Calculations on In2Te5 (space group C2/m) with r2SCAN+D4 (remark: doubtful: it includes the strain energy of another functional's geometry) yield a formation energy from the elements of -0.3 eV/atom. Experiment gives In2Te5 (phase not stated) a formation enthalpy of -191.7 kJ/mol, or -0.2838 eV/atom. Calculations on the (100) surface of FeTlSe2 (space group C2/m, monoclinic) (10.3 Å film) with optB88-vdW (remark: not the ground state; doubtful) yield a work function φ of 4.1 eV. With DFT (PBEsol), we obtain for the (010) surface of Ni5Fe (space group Cmmm, orthorhombic) (15.6 Å film) a density of states N(E) averaged over approximately E_F ± 0.2 eV of 0.953 states/eV per atom and a maximum atom-resolved spin moment of 2.806 μ_B. With WC, we obtain for the point defect V_As (q = 0) (8-fold site) in Ag4Sr2SbAs3 (space group P-4m2, tetragonal) (30-atom cell) a density of states N(E) averaged over approximately E_F ± 0.4 eV of 0.242 states/eV per atom. Calculations on the point defect V_Te (q = 0) (next to 5 Pb and 1 Sn) in SnPb4Se2Te3 (space group Cm, monoclinic) (30-atom cell) with SCAN0 yield a calculated largest energy gap near the Fermi level of 1.394 eV and a calculated energy gap between occupied and unoccupied states of 1.394 eV. With HSE06 hybrid DFT, we obtain for the (11-20) surface of LaAg2Zn (space group R-3m) (4.6 Å film) a work function φ of 3.6 eV. Calculations on Sn6CuAu7Pd2 (space group Pm, monoclinic) with r2SCAN+SOC yield a density of states N(E) averaged over approximately E_F ± 0.4 eV of 0.329 states/eV per atom. Calculations on the (110) surface of ZnCu2Au (space group Pmmm, orthorhombic) (17.4 Å film) with HSE06 hybrid DFT yield a density of states N(E) averaged over approximately E_F ± 0.2 eV of 0.243 states/eV per atom. Calculations on the point defect Mn_Te (3-fold site) in GeAs2Te4 (space group R-3m, rhombohedral) (1 in 16) with DFT-LDA (remark: doubtful: the moment doesn't fit the electron count, so bands are partly filled on this k-mesh) yield a total spin magnetic moment of the cell of 3.323 μ_B and a maximum atom-resolved spin moment of 3.583 μ_B. With r2SCAN meta-GGA, we obtain for Ga substituting for In (site 3 of 3) in Ca2In8Sn (space group Cmmm) (1 in 24) a unit cell dimension a of 6.590 Å, a cell parameter along the b axis of 6.612 Å, a length of lattice vector c of 13.56 Å, an average distance from the dopant site to its 10 nearest neighbors of 3.186 Å and a ΔV_atom/V_atom of -0.883 %. Calculations on the point defect Sn_Tl in TlAuS2 (space group P4/mbm, tetragonal) (1 in 8) with HSE06 hybrid DFT yield a calculated energy gap between occupied and unoccupied states of 0.000 eV. Calculations on Cd2Hg2S3Te (space group Pm) with r2SCAN meta-GGA yield a unit cell dimension a of 7.020 Å, a cell parameter along the b axis of 4.294 Å and a length of lattice vector c of 7.436 Å. With DFT (PBEsol), we obtain for the (110) surface of Cr2CoSe4 (space group C2/m, monoclinic) (3.4 Å film) (remark: doubtful) a work function φ of 4.8 eV. Calculations on the point defect In_Ge in KGeCl3 (space group P21/m, monoclinic) (1 in 6) with r2SCAN+D3(BJ) yield a total spin magnetic moment of the cell of 1 μ_B and a maximum atom-resolved spin moment of 0.260 μ_B. With optB88-vdW, we obtain for the (110) surface of Sn6GaBa2 (space group Fm-3m, cubic) (14.4 Å film) (remark: doubtful: it includes the strain energy of another functional's geometry) an E_surf of 0.5 J m⁻². Calculations on a neutral Pd vacancy in La2PdSi3 (space group P6/mmm) (24-atom cell, from the pure elements) with r2SCAN+SOC yield a ΔE_f of 2.4 eV. Calculations on a neutral S vacancy in a sheet of MnS2 (36-atom cell, Mn-rich) with mBEEF (remark: doubtful: it includes the strain energy of another functional's geometry) yield a ΔE_f of 0.1 eV. With HSE03, we obtain for the (10-10) surface of BiMg5 (space group R32, rhombohedral) (4.8 Å film) (remark: doubtful) a density of states N(E) averaged over approximately E_F ± 0.2 eV of 0.312 states/eV per atom. With r2SCAN meta-GGA, we obtain for Si substituting for Cu (site 1 of 2) in BaCu3O4 (space group Cmmm) (1 in 12) (remark: doubtful: the moment doesn't fit the electron count, so bands are partly filled on this k-mesh) a total spin magnetic moment of the cell of 3.496 μ_B and a maximum atom-resolved spin moment of 0.525 μ_B. Calculations on Mg6Se2STe3 (space group P31m) with DFT-LDA (remark: doubtful: it includes the strain energy of another functional's geometry) yield a formation energy from the elements of -1.1 eV/atom. With HSE06 hybrid DFT, we obtain for Ga2Si2O7 (space group C2/m, monoclinic) a m_e* of 0.39 m0. With r2SCAN+rVV10, we obtain for the point defect Na_i (q = 0) in ThNa2F6 (space group P-31m, trigonal) (27-atom cell) (remark: doubtful) a total spin magnetic moment of the cell of 0.002 μ_B and a maximum atom-resolved spin moment of 0.000 μ_B. With r2SCAN+rVV10, we obtain for an atomically thin sheet of SnPbSe2 (remark: doubtful) an IP of 5.9 eV. With HSE06 hybrid DFT, we obtain for the (11-20) surface of TlKCl2 (space group R3m, rhombohedral) (4.3 Å film) a ⟨d_NN⟩ of 2.929 Å, a film thickness (nucleus to nucleus) of 2.464 Å and a shortest interatomic distance d_min of 2.905 Å. With r2SCAN+D3(BJ), we obtain for an atomically thin sheet of Sc2S2BrI (space group Pmm2, orthorhombic) (2 layers) (remark: doubtful) an IP of 6.4 eV. With HSE06 hybrid DFT, we obtain for the point defect Sn_Hf in Hf3N (space group P6322, hexagonal) (1 in 18) a density of states N(E) averaged over approximately E_F ± 0.4 eV of 0.318 states/eV per atom. With HSE06 hybrid DFT, we obtain for a neutral Pt vacancy (site 4 of 5) in RuPt12Pd3 (space group P4/mmm) (32-atom cell) a density of states N(E) averaged over approximately E_F ± 0.4 eV of 1.017 states/eV per atom. Calculations on the point defect V_Sb (q = 0) in In2Au3Sb (space group C2/m, monoclinic) (36-atom cell) with DFT (PBEsol) (remark: doubtful) yield a density of states N(E) averaged over approximately E_F ± 0.4 eV of 0.362 states/eV per atom. With DFT (PBEsol), we obtain for the (11-20) surface of Rh3Mn2Ge (space group P-3m1, trigonal) (8.5 Å film) a work function φ of 4.8 eV. With PET-OMat-S (machine-learned potential), we obtain for NiSrBaF6 (space group P3m1, trigonal) a V/N of 14 Å³/atom. With DFT (PBEsol), we obtain for the (100) surface of NiPd3 (space group I4/mmm, tetragonal) (5.7 Å film) a work function φ of 5.1 eV. With r2SCAN+rVV10+SOC, we obtain for the (001) surface of Ga2Zn2Hf (space group Cmcm, orthorhombic) (7.7 Å film) a density of states N(E) averaged over approximately E_F ± 0.2 eV of 0.444 states/eV per atom.